Task: estimate the DFT (PBEsol) result for tetragonal ScAg4 (I4/m, no. 87) (r2SCAN structure).
Answer: mean Fermi velocity 6.21 ×10⁵ m/s

Task: estimate the DFT (r2SCAN) result for monoclinic BaPt2Ga2 (P2_1/c, no. 14) (r2SCAN structure, axes b < c < a).
Answer: mean Fermi velocity 4.17 ×10⁵ m/s

Task: estimate the DFT (r2SCAN) result for B1 LuTe (r2SCAN structure) (remark: without dispersion, so weakly bound layers or chains may lie too far apart; the lattice has imaginary phonons at 295 K in one or more functionals).
Answer: mean Fermi velocity 8.80 ×10⁵ m/s

Q: What does DFT (r2SCAN) give for tetragonal HfV2H4 (I4_1/a, no. 88) (r2SCAN structure)?
A: The mean Fermi velocity is 2.89 ×10⁵ m/s.

Task: estimate the hybrid DFT (HSE06) result for orthorhombic Ni5Al3 (Cmmm, no. 65) (r2SCAN structure, axes c < a < b).
Answer: mean Fermi velocity 6.02 ×10⁵ m/s

Q: What does DFT (r2SCAN) give for tetragonal LaNi2Sn2 (I4/mmm, no. 139) (r2SCAN structure)?
A: The mean Fermi velocity is 5.31 ×10⁵ m/s.

Task: estimate the DFT (r2SCAN) result for ScRu6P4 (P-6m2) (r2SCAN structure).
Answer: mean Fermi velocity 3.87 ×10⁵ m/s

Q: What does r2SCAN with spin–orbit coupling give for orthorhombic YCoAl2 (Cmcm, no. 63) (r2SCAN structure, axes a < c < b)?
A: The mean Fermi velocity is 3.64 ×10⁵ m/s.

Task: estimate the hybrid DFT (HSE06) result for tetragonal La2Pd2In (P4/mbm, no. 127) (r2SCAN structure).
Answer: mean Fermi velocity 5.04 ×10⁵ m/s

Q: What does DFT (PBEsol) give for tetragonal WSi2 (I4/mmm) (r2SCAN structure)?
A: The mean Fermi velocity is 7.38 ×10⁵ m/s.

Q: What does DFT (PBEsol) give for NiSbS (P213) (r2SCAN structure)?
A: The mean Fermi velocity is 3.44 ×10⁵ m/s.

Task: estimate the hybrid DFT (HSE06) result for cubic Hf2Rh (Fd-3m, no. 227) (r2SCAN structure).
Answer: mean Fermi velocity 2.89 ×10⁵ m/s

Task: estimate the DFT (PBEsol) result for hexagonal ZrRhSn (P-62c, no. 190) (r2SCAN structure).
Answer: mean Fermi velocity 2.60 ×10⁵ m/s

Task: estimate the LAK result for Y2Ni2Ga (Immm) (r2SCAN structure, axes a < b < c).
Answer: mean Fermi velocity 4.73 ×10⁵ m/s

Q: What does hybrid DFT (HSE06) give for tetragonal La2Cu2In (P4/mbm, no. 127) (r2SCAN structure)?
A: The mean Fermi velocity is 4.58 ×10⁵ m/s.

Q: What does DFT (r2SCAN) give for rhombohedral Sr5Al9 (R-3m, no. 166) (r2SCAN structure)?
A: The mean Fermi velocity is 5.24 ×10⁵ m/s.